DFT results

monoclinic La2ICl5 (#6)
functional: r2SCAN+rVV10
mean Bader basin volume (La): 20.1 Å³
mean Bader basin volume (I): 42.0 Å³
mean Bader basin volume (Cl): 27.7 Å³